First-principles data

Formula  System  Method  Remark  Binding energy against the free atom (positive if bound) [eV]
a single Ag adatom on Si(100)-(2×1), with one H on each dimer atom  unreacted with the surface  rev-vdW-DF2  the same calculation in r2SCAN+rVV10 missed its lab check  1.00